DFT results

Calculations on the reaction Ga(CH3)3(g) → Ga(CH3)2* + CH3* (dissociative adsorption; Ga(CH3)2 goes to the P atom and CH3 to the In atom) at two bonded surface atoms (bare In and bare P) on clean InP(111)A-2×2 (1.80 nm² cell) with r2SCAN+rVV10 yield a Bader partial charge of the reacting indium atom at the transition state of 0.98 e, a Bader partial charge of the reacting phosphorus atom at the transition state of -0.98 e, a Bader partial charge of the reacting gallium atom at the transition state of 1.25 e and a Bader partial charge of the reacting carbon atom at the transition state of -0.47 e.